Calculated properties

DFT-LDA gives K2MgZrSeS3 (space group Pm, no. 6) (remark: doubtful: it includes the strain energy of another functional's geometry) an excess enthalpy over a mechanical mixture of P2/m K2MgZrS4 and P2/m K2MgZrSe4 of 1.268 meV atom⁻¹.